First-principles data

Formula  Symmetry  Functional  Remark  Result
InSbS4  #10  HSE06+D3  -  dominant Raman peak frequency from the HSE06 hybrid functional 332 cm^-1; HSE06-calculated scattering efficiency S of the strongest Raman band above 50 cm⁻¹ 10825.5 10⁻⁹ per cm and steradian; HSE06 Raman efficiency summed over all non-longitudinal modes above 50 cm⁻¹ 14659.7 10⁻⁹ per cm and steradian; area of the most intense Raman band as a percentage of the total spectral area (HSE06) 74 %; frequency of the highest optical mode at Γ calculated with the HSE06 hybrid functional, neglecting LO–TO splitting 358 cm^-1
LiBaIrF6 (lithium barium iridium fluoride)  #14  DFT-HSE06  -  dominant Raman peak frequency from the HSE06 hybrid functional 586 cm^-1; HSE06-calculated scattering efficiency S of the strongest Raman band above 50 cm⁻¹ 21.1 10⁻⁹ per cm and steradian; HSE06 Raman efficiency summed over all non-longitudinal modes above 50 cm⁻¹ 115.3 10⁻⁹ per cm and steradian; area of the most intense Raman band as a percentage of the total spectral area (HSE06) 18 %; frequency of the highest optical mode at Γ calculated with the HSE06 hybrid functional, neglecting LO–TO splitting 609 cm^-1
strontium nitrate (Sr(NO3)2)  #205  DFT-HSE06  with a line 71% as strong at 1133 cm⁻¹  dominant Raman peak frequency from the HSE06 hybrid functional 186 cm^-1
copper(II) tantalate (CuTa2O6)  #14  DFT-HSE06  with a line 91% as strong at 668 cm⁻¹  dominant Raman peak frequency from the HSE06 hybrid functional 646 cm^-1
Mn2HF3  #10  DFT-HSE06  -  dominant Raman peak frequency from the HSE06 hybrid functional 1267 cm^-1; HSE06-calculated scattering efficiency S of the strongest Raman band above 50 cm⁻¹ 29.2 10⁻⁹ per cm and steradian; HSE06 Raman efficiency summed over all non-longitudinal modes above 50 cm⁻¹ 79.2 10⁻⁹ per cm and steradian; area of the most intense Raman band as a percentage of the total spectral area (HSE06) 37 %; frequency of the highest optical mode at Γ calculated with the HSE06 hybrid functional, neglecting LO–TO splitting 1267 cm^-1
germanium selenide (GeSe)  #36  HSE06+D3  with a line 93% as strong at 186 cm⁻¹  dominant Raman peak frequency from the HSE06 hybrid functional 66 cm^-1
KO2  C2/c  HSE06+D3  with a line 96% as strong at 152 cm⁻¹  dominant Raman peak frequency from the HSE06 hybrid functional 111 cm^-1
InSiTe3  R-3  HSE06+D3  -  dominant Raman peak frequency from the HSE06 hybrid functional 123 cm^-1; HSE06-calculated scattering efficiency S of the strongest Raman band above 50 cm⁻¹ 36612.0 10⁻⁹ per cm and steradian; HSE06 Raman efficiency summed over all non-longitudinal modes above 50 cm⁻¹ 46038.8 10⁻⁹ per cm and steradian; area of the most intense Raman band as a percentage of the total spectral area (HSE06) 80 %; frequency of the highest optical mode at Γ calculated with the HSE06 hybrid functional, neglecting LO–TO splitting 506 cm^-1
CaLa(O2)2F  #63  DFT-HSE06  -  dominant Raman peak frequency from the HSE06 hybrid functional 937 cm^-1; HSE06-calculated scattering efficiency S of the strongest Raman band above 50 cm⁻¹ 85.5 10⁻⁹ per cm and steradian; HSE06 Raman efficiency summed over all non-longitudinal modes above 50 cm⁻¹ 227.5 10⁻⁹ per cm and steradian; area of the most intense Raman band as a percentage of the total spectral area (HSE06) 38 %; frequency of the highest optical mode at Γ calculated with the HSE06 hybrid functional, neglecting LO–TO splitting 941 cm^-1
ScSiTe3  R-3  HSE06+D3  with a line 87% as strong at 154 cm⁻¹  dominant Raman peak frequency from the HSE06 hybrid functional 125 cm^-1
BeZr6Cl12 (beryllium zirconium chloride)  #2  DFT-HSE06  with a line 93% as strong at 214 cm⁻¹  dominant Raman peak frequency from the HSE06 hybrid functional 226 cm^-1
hafnium dichloride (HfCl2)  #194  HSE06+D3  -  dominant Raman peak frequency from the HSE06 hybrid functional 238 cm^-1; HSE06-calculated scattering efficiency S of the strongest Raman band above 50 cm⁻¹ 1277.7 10⁻⁹ per cm and steradian; HSE06 Raman efficiency summed over all non-longitudinal modes above 50 cm⁻¹ 2016.0 10⁻⁹ per cm and steradian; area of the most intense Raman band as a percentage of the total spectral area (HSE06) 63 %; frequency of the highest optical mode at Γ calculated with the HSE06 hybrid functional, neglecting LO–TO splitting 341 cm^-1
CaLaHOCl2  #129  DFT-HSE06  with a line 81% as strong at 451 cm⁻¹  dominant Raman peak frequency from the HSE06 hybrid functional 324 cm^-1